First-principles data

r2SCAN meta-GGA gives Fe₅Ni (space group P-1, No. 2) a volume of 12 Å³/atom. DFT-LDA gives RuRh₄Pt₇ (space group P-3m1, No. 164) a formation energy of 0.0 eV/atom. GGA-PBEsol predicts that Ga_Zn in CoPtZn₂ (space group Fm-3m, No. 225) (substitution level 1/16) (remark: doubtful) has a density of states within about 0.4 eV of the Fermi level of 0.611 states/eV per atom. r2SCAN meta-GGA gives InAl₅SbAs₅ (space group Pm, No. 6) a volume of 25 Å³/atom. PET-MAD-S 1.6 (machine-learned potential) predicts that V_Zn⁰ (site 2 of 2) in Hg₃Zn₂Se₅ (space group Cm, No. 8) (30-atom supercell, referenced to the pure elements) has a formation energy of 2.9 eV. HSE06 hybrid DFT predicts that Ti₆Ga₂N (space group P4/mmm, No. 123) has a density of states within about 0.4 eV of the Fermi level of 0.725 states/eV per atom. GGA-PBEsol gives Mn2VCr3W2O16 (space group Imm2) (remark: not the ground state) a magnetic moment of 0.6 μB/atom. GGA-PBEsol gives Zn_Cu (next to 2 Cu and 10 Pt) in Pt₂Cu (space group C2/m, No. 12) (25% Zn-doped) a density of states within about 0.4 eV of the Fermi level of 0.792 states/eV per atom. HSE06 hybrid DFT gives HfZrAu₂ (space group P4mm, No. 99) a density of states within about 0.4 eV of the Fermi level of 0.411 states/eV per atom, a shear modulus (Hill average) of 68.69 GPa, a Young's modulus (Hill average) of 177.8 GPa, an elastic constant C11 of 201.2 GPa, an elastic constant C12 of 119.5 GPa and an elastic constant C13 of 111.2 GPa. HSE06 hybrid DFT predicts that Na₂ScSbTe₄ (space group P2/m, No. 10) has a theoretical widest gap near the Fermi level of 1.426 eV and a theoretical gap between filled and empty levels of 1.426 eV. PBEsol+DMFT gives v_Nb⁰ (site 2 of 2) in Nb₂WVS₈ (space group Pmm2, No. 25) (supercell of 24 atoms) a largest lasting moment of a d shell in the paramagnet of 0.347 μB and a largest instantaneous moment of a d shell of 1.820 μB. rMS-RPBEl gives Y₅Pd₄In(101) (space group P4/mmm, No. 123) (13.7 Å thick film) a density of states within about 0.2 eV of the Fermi level of 0.561 states/eV per atom. PBEsol+SOC gives Cs₂CuMnCl₆ (space group I4/mmm, No. 139) a magnetic moment of 0.4 μB/atom. HSE06+D3 gives a sheet of YFBr2 (space group Immm) (2 layers) an ionization potential of 8.3 eV. HISS gives Co_Pt (5-fold site) in GdPt₂Si₂ (space group P4/nmm, No. 129) (25% Co-doped) (remark: doubtful: the cells may be in different spin or electronic states, so their differences needn't come from the stated change) a density of states within about 0.4 eV of the Fermi level of 0.336 states/eV per atom, a spin polarisation near the Fermi level of 8.84 % and a net spin moment of the cell of 14.8 μB. GGA-PBEsol gives Cu₂O(101) (space group P4₃2₁2, No. 96) (3.5 Å thick film) a density of states within about 0.2 eV of the Fermi level of 0.718 states/eV per atom. vdW-DF2 predicts that Nb₂MoGe₂ (space group P4/mbm, No. 127) has a formation energy of 0.0 eV/atom. HSE06 hybrid DFT gives a (11-20) slab of WMoGe₂ (ca. 10 Å thick) a theoretical band gap of 0.0 eV. rMS-RPBEl gives In2GaSbP2 (space group C2/m) a density of states within about 0.4 eV of the Fermi level of 0.408 states/eV per atom. HSE06 hybrid DFT gives Sc₂Se (space group P-3m1, No. 164) a density of states within about 0.4 eV of the Fermi level of 0.859 states/eV per atom. PBEsol+DMFT predicts that TaNb₂WO₈ (space group Imm2, No. 44) has a largest lasting moment of a d shell in the paramagnet of 0.176 μB, a largest instantaneous moment of a d shell of 1.461 μB and a mass enhancement of the quasiparticles of 1.133. r2SCAN meta-GGA predicts that Hf₂ZrC₃ (space group I4/mmm, No. 139) has a formation energy of -1.1 eV/atom. r2SCAN meta-GGA gives Sc_Ti in perovskite Ti₃AlC (substitution level 1/24) a substitution energy of 0.2 eV. GGA-PBEsol predicts that Ga₂Al₂PAs₃ (space group Pmm2, No. 25) has a theoretical widest gap near the Fermi level of 1.112 eV and a theoretical gap between filled and empty levels of 1.112 eV. HSE06 hybrid DFT gives CsScCdCl₆(11-20) (space group P312, No. 149) (6.7 Å thick film) a surface energy of 0.1 J/m2. GGA-PBEsol predicts that a neutral Hf vacancy (site 1 of 2) in YHf3N4 (space group P63/mmc) (48-atom cell) has a density of states within about 0.4 eV of the Fermi level of 0.243 states/eV per atom. HSE06 hybrid DFT gives PbCd₃S₄(010) (space group Cm, No. 8) (4.2 Å thick film) an ionization potential of 6.2 eV. SevenNet-l3i5 (machine-learned potential) predicts that Li₂CaAg₂P₂(11-20) (space group R-3m, No. 166) (10.6 Å thick film) has a surface energy of 0.7 J/m2. r2SCAN+rVV10 predicts that Al substituting for Ge (site 7 of 7) in Pt5Ni3Ge7Si (space group Pm) (1 in 21) has a substitution energy of -0.8 eV. HSE06 hybrid DFT gives Ag₃SiTe₄(010) (space group Pmn2₁, No. 31) (7.6 Å thick film) a density of states within about 0.2 eV of the Fermi level of 0.254 states/eV per atom. HSE06 hybrid DFT gives Ba₂AgIn₇ (space group P-4m2, No. 115) a density of states within about 0.4 eV of the Fermi level of 0.325 states/eV per atom. GGA-PBEsol gives V_Sr⁰ in Sr₂Cu₄GeAs₃ (space group P-4m2, No. 115) (30-atom supercell, referenced to the pure elements) a formation energy of 3.7 eV.